First-principles data

Q: What does r2SCAN give for rhombohedral Al<sub>6</sub>C<sub>3</sub>N<sub>2</sub> (R-3m, No. 166)?
A: The real permittivity ε′ at 633 nm is 6.9 and the imaginary part of the dielectric constant at a wavelength of 633 nm is 0.21.

Task: estimate the r2SCAN result for monoclinic Mg<sub>8</sub>PtSi<sub>2</sub> (C2/m, No. 12).
Answer: N(E<sub>F</sub>) including spin-orbit coupling 0.21 per eV per atom and SOC-corrected cohesive energy 2.80 eV atom⁻¹

Q: What does HSE06 give for trigonal SrV<sub>2</sub>F<sub>6</sub> (P-31m, No. 162)?
A: The largest absolute integrated magnetization in any V atomic sphere is 2.28 Bohr magnetons.

Task: estimate the r2SCAN result for VNiP (Pnma).
Answer: shear modulus 106 GPa, Young modulus 267 GPa, Poisson's ratio 0.25, density 6.67 g/cm3, hydrostatic bulk modulus 180 GPa and universal anisotropy index A^U 0.17

Q: What does r2SCAN give for Pd9Au2Bi4 (P-3m1)?
A: The unscreened Drude ħω_p is 4.80 eV, the minimum unscreened plasma energy over polarizations is 3.51 eV, the lowest plasmon frequency is 11.39 eV, the LSPR quality factor −ε′/ε″ (λ = 633 nm) is 0.07, the solar absorptivity of the opaque material is 39 % and the fraction of daylight transmitted by a 10-nm-thick film is 23 %.

Task: estimate the r2SCAN+SOC result for triclinic C<sub>32</sub>H<sub>24</sub>N<sub>6</sub>O<sub>2</sub> (P-1, No. 2).
Answer: valence-band spin-splitting energy 0.00 meV, VB spin-splitting coefficient α 0.00 eV Å, conduction-band spin splitting 0.00 meV and linear spin-splitting coefficient of the conduction band 0.00 eV Å

Task: estimate the r2SCAN shifted to the HSE06 gap result for rhombohedral DyOF.
Answer: refractive index for 589 nm light polarised normal to the c axis 1.81 and index of refraction for c-polarized light (589 nm) 1.78

Task: estimate the r2SCAN shifted to the HSE06 gap result for BiInSnO6 (P42nm).
Answer: refractive index for 589 nm light polarised normal to the c axis 2.45 and index of refraction for c-polarized light (589 nm) 2.33

Task: estimate the HSE06 result for tetragonal Sr<sub>2</sub>UO<sub>2</sub>N<sub>2</sub> (I4/mmm, No. 139).
Answer: theoretical smallest direct gap 2.22 eV, theoretical SOC-corrected band gap 1.90 eV and theoretical min. direct gap (incl. SOC) 1.90 eV

Task: estimate the r2SCAN result for FrMgPO4·6H2O (No. 216).
Answer: n(H 1s) per atom summed over filled states 0.4, occupied H 1s band center relative to the valence band maximum -6.90 eV, n(P 3p) per atom summed over filled states 1.1, occupied P 3p band center relative to the valence band maximum -4.26 eV, n(O 2p) per atom summed over filled states 5.1 and occupied O 2p band center relative to the valence band maximum -3.01 eV

Task: estimate the r2SCAN result for rhombohedral Mn<sub>4</sub>Co<sub>8</sub>Ga<sub>3</sub>Ge (R-3m, No. 166).
Answer: principal EFG component V<sub>zz</sub> at the Ge site -0.38 ×10²¹ V/m², EFG asymmetry (Ge) 0.00, magnitude of e²qQ/h at the Ge site 1.82 MHz and highest nuclear quadrupole resonance frequency of germanium 0.303 MHz

Task: estimate the r2SCAN result for hexagonal Zr<sub>3</sub>NiPtAuAl<sub>3</sub> (P-6, No. 174).
Answer: magnitude of e²qQ/h at the Ni site 9.80 MHz, highest nuclear quadrupole resonance frequency of nickel 4.90 MHz, principal EFG component V<sub>zz</sub> at the Al site 0.98 ×10²¹ V/m², EFG asymmetry (Al) 0.21, magnitude of e²qQ/h at the Al site 3.48 MHz and highest nuclear quadrupole resonance frequency of aluminum 1.03 MHz

Task: estimate the r2SCAN+U+rVV10 result for trigonal TlNiSbCl<sub>6</sub> (P312, No. 149).
Answer: DOS effective mass m<sub>d</sub>* of the conduction band 13 mₑ, effective conduction band density of states (300 K) 1.2e+21 cm⁻³, energy distance to the next-lowest conduction band with the same spin orientation 0.02 eV, effective mass (holes) 2.4 mₑ, m*<sub>DOS</sub>,h 2.2 mₑ and N<sub>v</sub> at room temperature 7.9e+19 cm⁻³

Q: What does r2SCAN+rVV10 give for tetragonal Rb<sub>2</sub>MgCdBi<sub>2</sub> (P-4m2, No. 115)?
A: The m<sub>e</sub>* is 0.08 mₑ.

Task: estimate the r2SCAN result for orthorhombic ScPdIn<sub>2</sub> (Cmcm, No. 63).
Answer: principal EFG component V<sub>zz</sub> at the Sc site 2.38 ×10²¹ V/m², EFG asymmetry (Sc) 0.91, magnitude of e²qQ/h at the Sc site 12.7 MHz, highest nuclear quadrupole resonance frequency of scandium 2.47 MHz, principal EFG component V<sub>zz</sub> at the Pd site 3.38 ×10²¹ V/m² and EFG asymmetry (Pd) 0.57

Task: estimate the r2SCAN result for trigonal Cr<sub>4</sub>Ga<sub>2</sub>CN (P-3m1, No. 164).
Answer: heat of formation -0.28 eV atom⁻¹

Task: estimate the r2SCAN result for Ti3TaMn (C2/m).
Answer: magnitude of e²qQ/h at the Mn site 18.8 MHz and highest nuclear quadrupole resonance frequency of manganese 5.52 MHz

Task: estimate the r2SCAN+rVV10 result for Sr3AgN (Pm-3m).
Answer: absorption cross section per particle volume (C<sub>abs</sub>/V) for a small sphere immersed in water, 400 to 700 nm 19 μm²/μm³ and absorption cross section per particle volume (C<sub>abs</sub>/V) for a small sphere immersed in water, 700 to 1350 nm 25 μm²/μm³

Task: estimate the r2SCAN+SOC result for C14H8Br2F2O2 (P21/c).
Answer: r2SCAN-calculated gap including spin-orbit effects 4.00 eV

Task: estimate the r2SCAN+rVV10 result for tetragonal Ra<sub>2</sub>AmS<sub>6</sub> (P4<sub>2</sub>/nmc, No. 137).
Answer: width of the fully spin-polarized energy window below the VBM 0.16 eV and absolute difference between majority- and minority-spin CBM energies 1.37 eV

Q: What does r2SCAN give for VFeCoSi (F-43m)?
A: The heat of formation is -0.41 eV atom⁻¹.

Task: estimate the r2SCAN result for tetragonal HfZr<sub>4</sub>N<sub>5</sub> (I4/m, No. 87).
Answer: imaginary part of the interband dielectric function at 3 eV 0.67 and imaginary part of the interband dielectric function at 5 eV 3.5

Q: What does r2SCAN shifted to the HSE06 gap give for monoclinic Y<sub>2</sub>MgPdO<sub>6</sub> (P2<sub>1</sub>/c, No. 14)?
A: The direct absorption edge (α = 1 μm⁻¹) is 3.63 eV, the theoretical absorption onset energy minus bandgap is 0.15 eV, the direct absorption edge (α = 10 μm⁻¹) is 3.93 eV, the 589 nm absorption coefficient due to k-conserving transitions is 0.00 per μm and the maximum theoretical PV efficiency for a 0.5-micrometer-thick absorber (direct absorption only) is 0.9 %.

Q: What does r2SCAN+U give for cubic Ni<sub>6</sub>PdO<sub>8</sub> (Fm-3m, No. 225)?
A: The DOS effective mass m<sub>d</sub>* of the conduction band is 2.0 mₑ, the effective conduction band density of states (300 K) is 6.9e+19 cm⁻³, the energy distance to the next-lowest conduction band with the same spin orientation is 0.78 eV, the effective mass (holes) is 1.4 mₑ, the m*<sub>DOS</sub>,h is 2.1 mₑ and the N<sub>v</sub> at room temperature is 7.8e+19 cm⁻³.